Calculations on Ge1 Se1 (space group P3m1, #156) with r2SCAN+rVV10 yield an a of 3.656 Å, a unit cell dimension c of 4.547 Å, a volumetric mass density of 4.781 g/cm3, an average nearest-neighbor distance of 2.549 Å and an average distance between Se and its 3 nearest neighbours of 2.549 Å. In the lab, Ge1 Se1 (Pnma) shows a density of 5.6 g/cm³.
Calculations on wurtzite InAs (space group P6₃mc, #186) with DFT-r2SCAN yield an a of 4.310 Å and a unit cell dimension c of 7.080 Å. Experimentally, InAs (P63mc) has a = 4.274 Å (wurtzite).
With DFT-r2SCAN, we obtain for Al2 Ga5 In1 Sb8 (space group P1, #1) an a of 4.375 Å, a b of 7.551 Å and a unit cell dimension c of 15.06 Å.
Calculations on a Ti_Ge center in stannite-type Cu₂ZnGeS₄ (1 out of 4) with DFT-HSE06 yield an a of 5.327 Å, a unit cell dimension c of 10.71 Å, a mean dopant–neighbour distance over the 4 closest atoms of 2.276 Å and a per-atom volume change ΔV/V0 of 0.456 %.
With DFT-r2SCAN, we obtain for Au substituting for Ru in Ti2Ru (space group P4/mmm) (1 in 8) an a of 3.083 Å, a unit cell dimension c of 9.779 Å, a mean dopant–neighbour distance over the 8 closest atoms of 2.730 Å and a per-atom volume change ΔV/V0 of 1.109 %.
With r2SCAN+D3(BJ), we obtain for a B_Se center (site 1 of 2) in γ-InSe (1 out of 14) an a of 4.051 Å, a unit cell dimension c of 24.56 Å, a mean dopant–neighbour distance over the 3 closest atoms of 2.231 Å and a per-atom volume change ΔV/V0 of -1.935 %.
With DFT-r2SCAN, we obtain for a Zn_Al center (next to 1 As and 3 P) in Al3 As1 Ga3 P5 (space group P2, #3) (1 out of 6) an a of 5.464 Å, a b of 5.480 Å, a unit cell dimension c of 8.742 Å, a mean dopant–neighbour distance over the 4 closest atoms of 2.383 Å and a per-atom volume change ΔV/V0 of -0.286 %.
With DFT-r2SCAN, we obtain for Sb substituting for Bi in rhombohedral Bi (space group R-3m) (1 in 32) an a of 4.529 Å, a unit cell dimension c of 12.38 Å, a mean dopant–neighbour distance over the 6 closest atoms of 3.316 Å and a per-atom volume change ΔV/V0 of -0.366 %.